Relaxed structures from a DFT study of Sc on Ga's site at the threading mixed (a+c) dislocation in GaN (P63mc)

They can include metastable forms and reference structures, such as a clean host or a free molecule. Learned potentials proposed many of the starting structures, and made any amorphous part.

The defect in the dipole's cell (Ga335N336Sc), relaxed in r2SCAN:
672
Lattice="19.2073 -19.3712 2.4399 18.9034 19.3712 -3.2153 0 0 10.3674" pbc="T T T"
N 16.96 11.995 -1.86
N 21.711 9.215 -1.774
N 20.174 11.984 -1.754
N 23.34 11.995 -1.792
N 15.482 14.846 -1.79
N 18.736 14.768 -1.649
N 21.928 14.762 -1.632
Ga 28.041 7.449 -1.509
Ga 13.68 10.165 -1.548
Ga 26.451 10.162 -1.373
N 20.636 17.536 -1.426
N 17.46 17.572 -1.435
Ga 16.896 10.118 -1.271
Ga 15.345 12.948 -1.31
Ga 24.912 7.425 -1.202
Ga 23.301 10.159 -1.179
Ga 24.941 12.915 -1.185
Ga 26.618 4.718 -1.127
Ga 18.548 7.35 -1.139
Ga 21.757 7.388 -1.084
Ga 20.117 10.133 -1.146
Ga 18.579 12.898 -1.122
Ga 21.778 12.906 -1.087
Ga 17.158 15.7 -0.993
Ga 20.334 4.613 -0.912
Ga 23.509 4.648 -0.938
Ga 20.367 15.672 -0.932
Ga 28.592 2.091 -0.794
Ga 25.457 1.915 -0.694
Ga 19.09 18.452 -0.708
Ga 35.347 0.984 -0.623
Ga 32.208 1.263 -0.614
Ga 19.14 1.822 -0.623
Ga 22.3 1.866 -0.632
Ga 30.313 -0.504 -0.489
N 32.566 4.783 -0.376
Ga 24.215 -0.888 -0.325
Ga 27.357 -0.804 -0.339
N 7.081 4.641 -0.279
Ga 12.851 0.537 -0.126
Ga 34.169 3.787 -0.116
N 10.355 4.575 -0.111
N 8.862 7.396 -0.062
Ga 26.205 -3.629 0.013
Ga 9.884 0.84 0.031
Ga 6.736 0.912 0.04
N 31.371 -4.364 0.148
Ga 3.573 0.919 0.053
N 10.524 10.207 0.1
N 12.119 7.324 0.223
Ga 16.79 -3.801 0.316
Ga 29.473 -3.544 0.266
Ga 5.446 3.696 0.264
Ga 8.655 3.664 0.332
N 29.552 4.798 0.265
N 13.719 4.407 0.406
N 27.979 7.47 0.431
N 13.725 10.175 0.425
Ga 7.21 6.469 0.454
Ga 11.928 3.575 0.559
Ga 10.428 6.413 0.642
N 15.33 7.282 0.594
N 26.406 10.183 0.571
Ga 31.291 -6.273 0.732
N 12.202 -4.773 0.724
Ga 31.188 4.079 0.712
N 24.891 7.419 0.744
N 16.919 10.122 0.695
N 15.382 12.968 0.66
Ga 15.397 -6.589 0.831
N 26.592 4.691 0.814
N 18.566 7.33 0.824
N 20.117 10.135 0.811
N 23.279 10.167 0.771
N 18.578 12.917 0.838
N 24.896 12.946 0.764
N 10.642 -7.438 0.882
N 17.128 4.503 0.929
Ga 29.605 6.605 0.882
N 21.759 7.375 0.87
Ga 12.082 9.205 0.87
N 21.753 12.928 0.867
N 33.484 -1.664 1.013
N 20.361 4.581 1.048
N 23.521 4.623 1.013
Ga 13.674 6.288 1.02
N 17.146 15.729 0.968
N 20.333 15.705 1.023
Ga 28.018 9.274 1.058
Ga 13.706 12.046 1.08
N 7.551 -7.388 1.234
Ga 13.844 -4.064 1.184
Ga 33.093 -3.55 1.248
N 28.646 2.01 1.156
Ga 15.28 9.171 1.193
N 19.049 18.494 1.246
Ga 12.275 -6.585 1.332
N 9.226 -4.667 1.265
N 35.36 1.028 1.335
N 32.238 1.338 1.325
N 19.167 1.779 1.336
N 22.331 1.833 1.325
N 25.491 1.877 1.264
Ga 26.501 6.534 1.313
Ga 24.879 9.25 1.34
N 30.292 -0.529 1.437
N 16.011 1.635 1.353
Ga 28.192 3.838 1.405
Ga 16.953 6.399 1.406
Ga 18.512 9.198 1.407
Ga 16.94 11.98 1.357
Ga 23.343 11.992 1.441
Ga 15.469 14.799 1.407
Ga 10.692 -9.241 1.497
N 6.162 -4.608 1.495
Ga 20.19 6.45 1.55
Ga 23.37 6.48 1.519
Ga 21.718 9.225 1.456
Ga 20.162 11.976 1.472
N 11.203 -1.987 1.562
N 24.238 -0.924 1.629
N 27.365 -0.846 1.609
Ga 15.606 3.508 1.588
Ga 18.714 14.745 1.568
Ga 21.91 14.746 1.596
N 8.06 -1.85 1.683
N 14.763 -1.367 1.704
N 17.902 -1.059 1.722
N 21.078 -0.966 1.66
Ga 35.145 -0.858 1.748
Ga 18.81 3.651 1.745
Ga 25.134 3.735 1.681
Ga 9.164 -6.505 1.778
Ga 10.831 -3.824 1.848
N 4.9 -1.832 1.761
N 12.833 0.567 1.804
Ga 21.996 3.698 1.769
N 34.143 3.867 1.818
Ga 17.437 17.536 1.789
Ga 20.608 17.513 1.8
N 23.024 -3.712 1.939
Ga 32.111 -0.584 1.885
N 19.869 -3.752 2.018
N 26.224 -3.673 1.971
N 3.597 0.943 2.008
N 6.759 0.939 1.995
N 9.898 0.881 1.983
Ga 23.967 0.951 2.044
Ga 27.15 1.04 1.984
Ga 30.357 1.473 2.025
N 23.072 -14.724 2.124
Ga 7.769 -3.709 2.133
Ga 17.669 0.828 2.104
Ga 20.805 0.909 2.077
Ga 33.85 2.013 2.128
N 19.903 -14.719 2.193
N 21.621 -6.489 2.186
N 24.814 -6.461 2.166
N 29.469 -3.544 2.181
Ga 14.654 0.575 2.25
N 5.47 3.719 2.222
N 21.631 -11.98 2.27
N 24.828 -11.969 2.252
N 23.268 -9.226 2.259
N 26.486 -9.198 2.318
N 28.055 -6.402 2.314
N 16.768 -3.884 2.252
Ga 4.635 -3.692 2.255
N 8.686 3.698 2.295
N 16.784 -14.655 2.386
N 18.475 -11.968 2.432
N 20.092 -9.248 2.358
N 18.472 -6.54 2.371
Ga 19.553 -1.885 2.438
Ga 22.712 -1.84 2.379
Ga 25.873 -1.789 2.37
Ga 29.035 -1.655 2.351
Ga 12.88 -1.403 2.405
Ga 9.708 -1.004 2.385
N 7.231 6.486 2.414
Ga 19.615 -18.449 2.528
Ga 16.391 -2.037 2.532
Ga 3.352 -0.924 2.491
Ga 6.524 -0.931 2.452
N 11.961 3.596 2.517
N 31.065 3.759 2.527
N 16.936 -9.257 2.618
N 10.464 6.43 2.608
Ga 21.478 -15.683 2.726
N 31.35 -6.299 2.72
Ga 21.486 -4.624 2.686
Ga 24.657 -4.585 2.658
Ga 11.565 1.699 2.715
Ga 2.048 1.847 2.735
Ga 8.387 1.817 2.726
Ga 5.215 1.85 2.712
Ga 18.34 -15.672 2.84
N 15.334 -11.936 2.752
Ga 23.235 -7.372 2.84
N 15.338 -6.561 2.77
Ga 27.904 -4.498 2.778
N 29.544 6.539 2.82
N 12.118 9.197 2.843
Ga 20.063 -12.918 2.942
Ga 23.224 -12.907 2.853
Ga 21.696 -10.154 2.937
Ga 24.873 -10.125 2.91
Ga 20.087 -7.411 2.949
Ga 26.441 -7.327 2.895
Ga 18.385 -4.685 2.856
Ga 7.1 4.613 2.942
Ga 32.671 4.683 2.871
Ga 28.083 -10.113 3.035
N 13.785 -9.241 3.01
N 13.726 -3.781 3.001
N 13.735 6.297 2.998
N 27.969 9.243 2.999
Ga 18.551 -10.163 3.118
Ga 29.677 -7.272 3.138
Ga 10.36 4.531 3.102
N 13.729 12.062 3.05
Ga 16.939 -12.884 3.179
N 12.202 -11.895 3.199
Ga 16.967 -7.441 3.233
N 33.127 -3.536 3.224
Ga 8.848 7.377 3.154
N 15.311 9.169 3.165
N 12.213 -6.528 3.272
Ga 15.316 -4.723 3.327
N 28.095 3.744 3.344
N 26.446 6.489 3.256
N 24.852 9.233 3.287
Ga 10.483 10.187 3.311
N 16.961 11.994 3.325
Ga 15.412 -10.144 3.447
N 10.636 -9.207 3.438
Ga 31.416 -4.463 3.432
N 16.979 6.378 3.372
Ga 12.08 7.298 3.432
N 18.527 9.194 3.368
N 21.712 9.214 3.409
N 20.176 11.983 3.43
N 23.341 11.994 3.391
N 15.521 14.841 3.382
N 15.539 3.519 3.525
Ga 29.698 4.745 3.509
N 20.18 6.426 3.507
N 23.337 6.448 3.47
N 18.749 14.766 3.531
Ga 13.83 -12.803 3.595
N 25.067 3.682 3.627
Ga 13.759 4.418 3.643
Ga 13.682 10.161 3.64
N 21.932 14.761 3.55
Ga 13.839 -7.446 3.669
N 9.105 -6.464 3.721
N 35.112 -0.815 3.7
N 18.767 3.62 3.703
N 21.945 3.655 3.723
Ga 28.041 7.449 3.674
N 17.465 17.575 3.75
N 10.736 -3.74 3.783
N 32.082 -0.57 3.823
Ga 15.297 7.289 3.805
Ga 26.451 10.162 3.811
N 20.639 17.536 3.757
Ga 12.265 -10.108 3.868
N 27.082 0.981 3.944
Ga 16.897 10.117 3.913
Ga 15.347 12.945 3.88
Ga 12.35 -4.729 3.969
N 20.75 0.86 4.031
N 23.902 0.897 3.999
N 30.29 1.359 3.964
Ga 18.548 7.35 4.045
Ga 24.912 7.425 3.982
Ga 20.118 10.132 4.038
Ga 23.301 10.158 4.005
Ga 24.941 12.915 3.999
Ga 10.708 -7.417 4.126
N 7.703 -3.66 4.079
N 17.62 0.787 4.054
N 33.843 2.092 4.077
Ga 17.084 4.554 4.142
Ga 26.617 4.718 4.056
Ga 21.757 7.388 4.099
Ga 18.582 12.897 4.062
Ga 21.78 12.906 4.097
N 4.584 -3.652 4.207
Ga 33.467 -1.726 4.223
N 14.617 0.548 4.183
Ga 23.508 4.648 4.245
Ga 17.192 15.702 4.201
N 22.658 -1.892 4.333
N 25.822 -1.846 4.325
N 28.962 -1.744 4.305
N 12.825 -1.328 4.341
N 9.649 -0.952 4.344
Ga 20.334 4.613 4.272
Ga 20.375 15.672 4.252
N 19.5 -1.94 4.392
N 3.302 -0.882 4.445
N 6.466 -0.884 4.407
Ga 28.589 2.092 4.389
N 19.634 -18.42 4.484
Ga 7.577 -7.387 4.475
Ga 9.256 -4.692 4.509
N 16.388 -2.116 4.482
Ga 25.454 1.916 4.488
Ga 19.096 18.455 4.476
N 21.434 -4.665 4.637
N 24.625 -4.621 4.617
Ga 35.339 0.977 4.556
Ga 32.204 1.264 4.568
Ga 15.987 1.711 4.575
Ga 19.139 1.822 4.561
Ga 22.298 1.866 4.552
N 21.495 -15.66 4.679
Ga 6.156 -4.623 4.731
N 27.885 -4.553 4.74
Ga 30.31 -0.506 4.697
N 11.502 1.782 4.673
N 2.001 1.888 4.689
N 5.171 1.89 4.667
N 8.347 1.865 4.682
N 18.344 -15.642 4.789
N 23.232 -12.892 4.807
N 23.214 -7.389 4.795
N 18.308 -4.743 4.801
Ga 11.15 -2.074 4.796
Ga 27.344 -0.799 4.839
N 32.567 4.783 4.807
N 20.055 -12.902 4.891
N 21.681 -10.152 4.888
N 24.878 -10.124 4.868
N 20.041 -7.431 4.896
N 26.441 -7.345 4.859
Ga 8.029 -1.884 4.91
Ga 14.734 -1.285 4.941
Ga 17.881 -0.998 4.944
Ga 21.053 -0.927 4.887
Ga 24.21 -0.888 4.857
N 7.08 4.639 4.904
N 28.105 -10.117 5.001
Ga 4.871 -1.854 4.989
N 16.909 -12.862 5.12
N 18.516 -10.163 5.062
N 29.706 -7.299 5.111
Ga 12.85 0.537 5.058
Ga 34.169 3.785 5.068
N 10.354 4.574 5.073
N 8.858 7.39 5.121
Ga 18.097 -17.506 5.246
N 16.899 -7.472 5.176
Ga 22.998 -3.678 5.166
Ga 26.19 -3.632 5.194
Ga 9.884 0.84 5.215
Ga 3.571 0.919 5.236
Ga 6.735 0.911 5.224
N 15.199 -4.814 5.264
Ga 19.855 -3.712 5.251
N 10.514 10.189 5.283
Ga 19.954 -14.756 5.427
Ga 23.107 -14.752 5.353
N 15.357 -10.161 5.388
Ga 21.619 -6.463 5.418
Ga 24.795 -6.432 5.391
N 31.277 -4.409 5.361
Ga 29.429 -3.526 5.384
Ga 5.445 3.695 5.448
N 29.552 4.8 5.448
N 12.119 7.32 5.406
N 13.763 -12.844 5.535
Ga 21.66 -11.991 5.503
Ga 24.838 -11.978 5.478
Ga 23.273 -9.216 5.489
Ga 26.471 -9.193 5.54
Ga 28.016 -6.378 5.535
Ga 16.789 -3.801 5.499
Ga 8.655 3.663 5.516
Ga 16.858 -14.708 5.626
Ga 20.118 -9.24 5.595
N 13.764 -7.481 5.609
Ga 18.493 -6.511 5.611
N 13.72 4.405 5.59
Ga 7.208 6.466 5.638
N 27.979 7.471 5.614
N 13.729 10.167 5.611
Ga 18.526 -11.987 5.671
Ga 11.928 3.574 5.743
N 12.202 -10.137 5.807
Ga 10.427 6.411 5.825
N 15.331 7.279 5.778
N 26.406 10.184 5.755
N 15.378 12.971 5.846
Ga 16.983 -9.268 5.86
Ga 31.27 -6.326 5.923
N 12.202 -4.773 5.907
Ga 31.188 4.082 5.894
N 24.89 7.419 5.928
N 16.919 10.122 5.879
N 24.897 12.946 5.947
Ga 15.4 -11.973 5.994
Ga 15.397 -6.589 6.015
N 26.591 4.692 5.998
N 18.566 7.33 6.008
N 20.117 10.134 5.995
N 23.279 10.167 5.955
N 18.579 12.916 6.022
N 10.642 -7.438 6.065
N 17.128 4.503 6.112
Ga 29.605 6.606 6.065
N 21.759 7.375 6.053
Ga 12.083 9.201 6.052
N 21.754 12.928 6.051
N 33.502 -1.628 6.188
N 20.361 4.581 6.232
N 23.52 4.624 6.197
Ga 13.674 6.287 6.204
Ga 28.018 9.274 6.242
N 17.165 15.728 6.158
N 20.339 15.705 6.208
Ga 13.843 -9.271 6.254
N 28.643 2.013 6.339
Ga 13.693 12.046 6.262
Ga 12.271 -11.934 6.442
N 7.551 -7.388 6.418
N 9.227 -4.667 6.449
Ga 13.844 -4.064 6.368
N 25.487 1.881 6.446
Ga 15.28 9.169 6.377
N 19.056 18.496 6.43
Ga 12.275 -6.585 6.516
Ga 33.25 -3.496 6.482
N 35.365 1.04 6.515
N 32.239 1.344 6.508
N 16.011 1.635 6.537
N 19.166 1.779 6.52
N 22.329 1.834 6.509
Ga 26.501 6.535 6.496
Ga 24.879 9.25 6.524
Ga 16.937 11.981 6.54
N 30.292 -0.519 6.622
Ga 28.192 3.841 6.588
Ga 16.953 6.398 6.59
Ga 18.512 9.199 6.591
Ga 21.718 9.225 6.64
Ga 23.343 11.992 6.625
Ga 15.483 14.804 6.611
Ga 10.692 -9.241 6.681
N 6.164 -4.608 6.679
N 11.203 -1.986 6.746
Ga 20.189 6.45 6.734
Ga 23.37 6.481 6.703
Ga 20.162 11.975 6.656
N 21.076 -0.966 6.844
N 24.231 -0.922 6.812
N 27.345 -0.829 6.786
Ga 15.604 3.508 6.771
Ga 18.724 14.743 6.758
Ga 21.913 14.745 6.781
N 8.061 -1.85 6.867
N 4.901 -1.832 6.944
N 14.763 -1.367 6.887
N 17.901 -1.059 6.906
Ga 35.163 -0.838 6.937
Ga 18.809 3.651 6.929
Ga 25.133 3.738 6.865
Ga 9.165 -6.505 6.961
Ga 10.831 -3.824 7.031
N 12.833 0.568 6.987
Ga 21.995 3.699 6.953
N 34.143 3.87 7.002
Ga 17.447 17.538 6.974
Ga 20.613 17.513 6.985
N 23.017 -3.712 7.123
Ga 32.113 -0.571 7.072
N 18.049 -17.456 7.199
N 19.867 -3.752 7.202
N 26.202 -3.668 7.154
N 3.598 0.943 7.192
N 6.76 0.939 7.178
N 9.898 0.882 7.167
Ga 23.964 0.953 7.227
Ga 27.144 1.051 7.168
Ga 30.358 1.483 7.209
N 23.071 -14.725 7.308
N 24.811 -6.46 7.349
Ga 7.769 -3.709 7.317
N 29.397 -3.498 7.303
Ga 17.669 0.828 7.288
Ga 20.804 0.91 7.261
Ga 33.853 2.017 7.313
N 19.901 -14.721 7.376
N 24.827 -11.969 7.436
N 23.267 -9.226 7.443
N 21.619 -6.489 7.37
N 16.767 -3.884 7.436
Ga 4.637 -3.692 7.439
Ga 14.654 0.575 7.433
N 5.471 3.72 7.406
N 21.63 -11.981 7.454
N 20.091 -9.248 7.542
N 26.485 -9.198 7.502
N 28.053 -6.393 7.501
Ga 29.004 -1.63 7.517
N 8.686 3.699 7.478
N 16.783 -14.656 7.57
N 18.474 -11.969 7.616
N 18.471 -6.54 7.554
Ga 19.551 -1.885 7.621
Ga 22.708 -1.84 7.563
Ga 25.865 -1.784 7.554
Ga 12.88 -1.403 7.589
Ga 9.708 -1.004 7.569
Ga 6.525 -0.931 7.635
N 7.233 6.488 7.598
Ga 19.612 -18.45 7.711
Ga 16.39 -2.038 7.716
Ga 3.354 -0.923 7.675
N 11.96 3.596 7.701
N 31.064 3.759 7.709
N 16.935 -9.257 7.802
Ga 24.647 -4.584 7.843
N 10.464 6.431 7.792
Ga 21.477 -15.684 7.909
N 15.334 -11.936 7.936
N 31.34 -6.361 7.895
Ga 21.482 -4.624 7.87
Ga 27.878 -4.478 7.95
Ga 11.565 1.699 7.899
Ga 2.05 1.848 7.919
Ga 8.387 1.818 7.909
Ga 5.216 1.851 7.896
Ga 18.338 -15.675 8.023
Ga 23.223 -12.908 8.037
Ga 23.234 -7.373 8.024
N 15.338 -6.561 7.954
Ga 18.384 -4.686 8.04
N 29.544 6.539 8.004
N 12.117 9.199 8.026
Ga 20.062 -12.919 8.126
Ga 21.695 -10.154 8.121
Ga 24.873 -10.125 8.094
Ga 20.086 -7.412 8.132
Ga 26.44 -7.325 8.077
Ga 7.101 4.614 8.126
Ga 32.671 4.683 8.055
Ga 28.078 -10.121 8.221
N 13.785 -9.241 8.194
N 13.726 -3.781 8.185
N 13.735 6.298 8.182
N 27.969 9.243 8.183
N 13.723 12.066 8.239
Ga 18.551 -10.163 8.301
Ga 29.675 -7.298 8.323
Ga 10.36 4.532 8.286
Ga 8.85 7.381 8.339
N 15.309 9.171 8.349
Ga 16.938 -12.885 8.362
N 12.203 -11.895 8.383
Ga 16.966 -7.442 8.417
Sc 31.248 -4.317 8.429
N 33.19 -3.496 8.425
N 26.446 6.489 8.44
N 12.213 -6.528 8.455
Ga 15.316 -4.723 8.511
N 28.095 3.744 8.528
N 24.851 9.233 8.471
Ga 10.49 10.198 8.497
Ga 15.412 -10.144 8.63
N 10.636 -9.207 8.622
N 16.979 6.379 8.556
Ga 12.08 7.3 8.616
N 18.526 9.195 8.552
N 15.539 3.52 8.709
Ga 29.698 4.745 8.693
N 20.18 6.426 8.691
N 23.337 6.448 8.654
Ga 13.83 -12.802 8.779
N 25.068 3.682 8.812
Ga 13.759 4.419 8.827
Ga 13.838 -7.446 8.852
N 9.105 -6.464 8.905
N 35.132 -0.798 8.887
N 18.767 3.62 8.887
N 21.945 3.655 8.907
N 10.736 -3.74 8.967
N 32.092 -0.575 9.007
Ga 15.296 7.29 8.988
Ga 12.265 -10.108 9.052
N 27.085 0.98 9.13
N 30.295 1.361 9.149
Ga 12.35 -4.729 9.153
N 17.621 0.787 9.237
N 20.751 0.86 9.215
N 23.905 0.897 9.183
Ga 10.708 -7.417 9.31
N 7.703 -3.66 9.263
N 33.846 2.093 9.262
Ga 17.083 4.555 9.325
N 4.586 -3.652 9.39
Ga 33.498 -1.712 9.419
N 14.617 0.548 9.366
N 22.662 -1.891 9.518
N 25.83 -1.844 9.51
N 28.975 -1.746 9.482
N 12.825 -1.328 9.525
N 9.649 -0.952 9.528
N 19.502 -1.94 9.576
N 3.305 -0.881 9.629
N 6.468 -0.884 9.591
N 19.636 -18.418 9.667
Ga 7.577 -7.387 9.659
Ga 9.256 -4.692 9.693
N 16.388 -2.115 9.666
N 21.438 -4.664 9.822
N 24.635 -4.619 9.803
Ga 15.987 1.711 9.759
N 21.496 -15.659 9.862
Ga 6.157 -4.624 9.915
N 27.92 -4.544 9.931
N 11.502 1.783 9.857
N 2.003 1.889 9.872
N 5.172 1.891 9.851
N 8.348 1.866 9.866
N 18.345 -15.638 9.972
N 23.233 -12.891 9.991
N 23.216 -7.387 9.979
N 26.446 -7.341 10.042
N 18.31 -4.742 9.985
Ga 11.151 -2.073 9.979
N 20.056 -12.901 10.075
N 21.682 -10.151 10.072
N 24.88 -10.122 10.052
N 20.043 -7.431 10.08
Ga 8.03 -1.884 10.093
Ga 14.735 -1.285 10.125
Ga 17.882 -0.998 10.128
Ga 21.055 -0.927 10.071
N 18.516 -10.162 10.246
N 28.108 -10.111 10.187
Ga 4.873 -1.854 10.173
N 16.91 -12.86 10.303
N 29.72 -7.283 10.301
Ga 18.101 -17.5 10.43
N 16.899 -7.472 10.36
N 15.2 -4.814 10.448
Ga 19.858 -3.712 10.435
Ga 23.004 -3.678 10.351
Ga 23.107 -14.751 10.537
Ga 19.956 -14.754 10.611
N 15.357 -10.161 10.572
Ga 21.621 -6.462 10.602
Ga 24.798 -6.431 10.576
N 13.762 -12.844 10.719
Ga 21.661 -11.99 10.687
Ga 24.839 -11.977 10.661
Ga 23.274 -9.215 10.672
Ga 26.473 -9.19 10.724
Ga 28.022 -6.378 10.716
Ga 16.859 -14.706 10.811
Ga 20.119 -9.239 10.779
N 13.764 -7.48 10.793
Ga 18.494 -6.511 10.795
Ga 18.526 -11.987 10.855
N 12.202 -10.137 10.991
Ga 16.983 -9.268 11.043
Ga 15.4 -11.973 11.177
Ga 13.843 -9.271 11.437
Ga 12.271 -11.933 11.626
N 18.055 -17.451 12.383
